First-principles data

Within r²SCAN, S at the Σ13 (31-40)[0001] symmetric tilt grain boundary in hcp Ru (substituting on the most open Ru site, one solute atom per 0.83 nm²) (remark: this method missed its lab check) is found to have an impurity segregation energy with respect to the substitutional position in bulk Ru (negative = attractive) of -1.19 eV.
Within PBEsol, Sn at the Ru(0001)/Ta-terminated WC-type TaN(0001) coincidence interface (areal solute density 1/1.01 nm⁻², commensurate 16:13 surface cells, θ = 13.9°, ε(TaN) = 2.2%, 2.2%) (remark: not checked against measurements; an idealized interface, with no sites tried inside the TaN) is found to have an E_seg at the most favorable segregation site, relative to a substitutional site in bulk Ru (negative if bound) of -0.51 eV.